Q: What does r2SCAN+rVV10 give for 1L-GeSe in the SnS-type phase (at +4% biaxial strain, in a form that is relaxed from a start with the two planes slid opposite ways, and the metals close together between the chalcogens, on the polar form's lattice) (remark: not checked against measurements)?
A: The total energy with respect to the polar structure is -42.29 meV per 4-atom cell.

Task: estimate the HSE06 on r2SCAN+rVV10 geometries result for a SnS-type SnGeSeTe monolayer with Ge and Te on top and Sn and Se on the bottom (in a form with no polar shift, on the polar form's lattice) (remark: not checked against measurements).
Answer: total energy with respect to the polar structure 100.57 meV per 4-atom cell

Q: What does r2SCAN give for the SnS-type monolayer Si<sub>2</sub>STe with Si and S in the upper half and Si and Te in the lower half (in a form with no polar shift, on its own relaxed lattice) (remark: not checked against measurements; the gap closes away from the polar form, so it's sensitive to the k-mesh)?
A: The total energy with respect to the polar structure is 340.77 meV per 4-atom cell.

Q: What does r2SCAN give for single-layer SnS-type PbGeS<sub>2</sub> with upper Ge/S and lower Pb/S atoms (in a form with the polar displacement along the diagonal, on its own relaxed lattice) (remark: not checked against measurements)?
A: The total energy with respect to the polar structure is 50.51 meV per 4-atom cell.

Q: What does LDA give for single-layer SnS-type SnGeTe<sub>2</sub> with upper Ge/Te and lower Sn/Te atoms (in a form that is relaxed from a start with the two planes slid opposite ways, and the metals close together between the chalcogens, on the polar form's lattice) (remark: not checked against measurements)?
A: The total energy with respect to the polar structure is 126.10 meV per 4-atom cell.

Task: estimate the PBEsol result for single-layer SnS-type SnGeS<sub>2</sub> with upper Ge/S and lower Sn/S atoms (in a form that is relaxed from a start with the two planes slid opposite ways, and the metals close together between the chalcogens, on the polar form's lattice) (remark: not checked against measurements).
Answer: total energy with respect to the polar structure 212.06 meV per 4-atom cell